Relaxed structures from a DFT study of O on As's site in In3AlAs4 (P-43m)

They can include metastable forms and reference structures, such as a clean host or a free molecule. Learned potentials proposed many of the starting structures, and made any amorphous part.

A periodic cell (Al6As23In18O, charge +1), relaxed in r2SCAN+rVV10 with forces of up to 0.16 eV/Å left:
48
Lattice="-5.9727 -5.9727 5.9727 -5.9727 5.9727 5.9727 -5.9727 0 -11.9455" pbc="T T T"
As -7.32 -1.294 -10.529
In -8.978 -0.058 -8.917
As -7.372 1.422 -7.459
In -8.985 3 -6.052
Al -6.024 -0.015 -5.954
In -9.137 -3.137 -5.896
Al -11.716 -5.646 -5.712
O -10.689 -4.528 -4.681
As -7.499 -1.505 -4.56
As -10.518 1.446 -4.544
As -4.566 1.421 -4.521
In -11.865 -3.169 -3.201
In -8.964 0.008 -2.986
In -12.013 3.003 -3.006
In -2.959 0.032 -2.931
As -10.538 -1.529 -1.55
As -10.569 4.583 -1.471
As -4.554 -1.406 -1.426
As -13.44 1.42 -1.419
As -7.403 1.444 -1.44
As -16.526 -1.282 -1.322
Al -11.94 -0.029 -0.085
In -8.994 -2.992 -0.008
Al -5.974 0.035 0.03
In -8.936 3.041 -0.03
As -13.416 -1.402 1.363
As -7.421 -1.433 1.413
As -10.512 1.434 1.359
As -7.399 4.606 1.428
As -4.562 1.461 1.516
In -11.924 3.002 2.947
In -6.01 -3.014 2.962
In -11.977 -2.95 2.969
In -14.943 -0.004 2.968
In -8.959 0.03 2.964
In -5.989 3.089 3.052
As -10.526 -1.408 4.517
As -13.395 1.467 4.498
As -7.404 1.456 4.546
As -7.338 -4.539 4.624
As -4.599 -1.493 4.587
In -9.002 -3.006 5.948
Al -11.927 0.039 5.951
Al -5.985 0.015 5.98
In -8.903 3.074 5.972
As -7.381 -1.49 7.364
As -10.463 1.462 7.386
In -8.953 -0.06 8.943

A periodic cell (Al6As23In18O, charge -1), relaxed in r2SCAN+rVV10 with forces of up to 0.34 eV/Å left:
48
Lattice="-5.9727 -5.9727 5.9727 -5.9727 5.9727 5.9727 -5.9727 0 -11.9455" pbc="T T T"
In -9.017 -0.156 -8.807
As -7.423 1.417 -7.425
As -10.451 -1.663 -7.141
Al -5.917 -0.004 -6.06
In -8.966 3.023 -5.978
Al -11.922 -0.054 -5.946
Al -12.048 -5.754 -5.753
In -9.027 -3.454 -5.483
O -11.26 -4.6 -4.689
As -7.337 -1.475 -4.653
As -4.536 1.454 -4.589
As -10.505 1.429 -4.538
In -11.989 -3.195 -3.207
In -8.872 -0.048 -3.076
In -3.006 0.002 -3.025
In -11.91 3.036 -2.96
In -14.908 0.008 -2.902
As -10.383 4.768 -1.672
As -10.464 -1.588 -1.625
As -7.378 1.421 -1.461
As -4.513 -1.429 -1.425
As -13.335 1.456 -1.39
As -16.548 -1.282 -1.273
In -8.884 -3.023 -0.063
Al -11.867 -0.097 -0.146
In -8.951 3.088 -0.148
Al -5.947 0.02 0.026
As -10.47 1.444 1.304
As -13.34 -1.389 1.377
As -7.371 -1.45 1.428
As -7.391 4.543 1.414
As -1.471 -1.438 1.471
As -4.536 1.41 1.549
In -14.92 0.45 2.563
In -8.937 0.035 2.929
In -11.951 -2.958 2.951
In -11.9 2.992 2.951
In -5.961 -2.979 3.065
In -5.956 3.07 3.07
As -7.464 -4.547 4.535
As -10.503 -1.408 4.517
As -13.302 1.395 4.504
As -7.371 1.411 4.552
In -9.006 -3.006 5.977
Al -11.912 0.012 5.983
In -8.951 2.957 5.991
As -7.445 -1.445 7.409
As -10.505 1.424 7.459

A periodic cell (Al6As23In18O, charge -2, atomic moments summing to 0.6 μB), relaxed in r2SCAN+rVV10 with forces of up to 0.37 eV/Å left:
48
Lattice="-5.9727 -5.9727 5.9727 -5.9727 5.9727 5.9727 -5.9727 0 -11.9455" pbc="T T T"
In -8.963 -0.101 -8.84
As -7.376 1.456 -7.449
As -10.432 -1.608 -7.205
Al -5.988 0.007 -6.01
In -8.929 3.015 -5.98
Al -11.91 -0.072 -5.928
In -9.08 -3.4 -5.567
O -11.003 -4.847 -5.012
As -7.407 -1.443 -4.588
As -4.597 1.51 -4.575
As -13.208 -1.599 -4.466
As -10.5 1.445 -4.535
In -11.554 -3.389 -3.162
In -6 -2.966 -2.97
In -14.807 -0.09 -2.967
In -8.931 -0.015 -2.987
In -3.065 0.022 -3.049
In -11.933 3.032 -2.97
As -10.457 4.741 -1.593
As -10.519 -1.451 -1.457
As -4.535 -1.425 -1.416
As -13.378 1.466 -1.402
As -7.385 1.46 -1.432
In -8.993 3.084 -0.111
In -8.909 -2.962 -0.03
Al -11.936 -0.008 -0.029
Al -5.95 0.03 0.02
As -1.447 -1.424 1.418
As -10.504 1.488 1.389
As -7.416 4.553 1.418
As -7.351 -1.426 1.455
As -13.499 -1.26 1.461
As -4.507 1.403 1.492
In -15.21 0.593 2.64
In -5.923 -2.992 3.046
In -12.022 -2.879 2.955
In -8.957 0.029 2.961
In -5.977 2.991 2.996
As -7.468 -4.559 4.477
As -13.375 1.396 4.532
As -10.5 -1.419 4.559
As -7.374 1.394 4.571
Al -6.012 -5.907 5.955
In -8.917 -2.989 6
Al -11.931 0.032 5.986
In -8.956 2.962 5.99
As -10.459 1.384 7.46
As -10.532 -1.411 10.518
